Crystal; Symmetry; Case; Functional; Remark; Formation energy from the elements [eV atom⁻¹]
HfTi2Si3; C2, no. 5; -; SCAN; doubtful: it includes the strain energy of another functional's geometry; -0.77
ScFeGe; I4/mmm, no. 139; spins ferromagnetic; LDA; doubtful: it includes the strain energy of another functional's geometry; -0.67
Cs2CdSbH; P21/m, no. 11; -; HSE06; doubtful: it includes the strain energy of another functional's geometry; -0.37
Ga2PSb; P3m1, no. 156; -; r2SCAN+SOC; -; -0.28